First-principles data

Crystal  System  Functional  Remark  log10 θ_mol,eq (fractional, non-reactive) at 250 °C
bare TiN(100)  bis(ethylcyclopentadienyl)ruthenium adsorbed on a full inhibitor layer of isopropanol (bound by iPrOH → C3H7O* + ½ H2; 5.0 per nm²), less one molecule per cell,, 1.78 nm² cell, gas at 10 Pa  transition-state theory on rev-vdW-DF2//r2SCAN+rVV10  not checked against measurements; with estimated vibrations  -8.6